Q: What does HSEsol+SOC give for SrCaZrPbO6 [#146] (under uniaxial strain of -1.6% in the [1-100] direction)?
A: The calculated smallest direct gap is 4.076 eV.

Q: What does HSE06 give for Mg4ZnCu3 [#123]?
A: The electronic density of states near the Fermi level (within about 0.2 eV) is 0.245 states/eV per atom.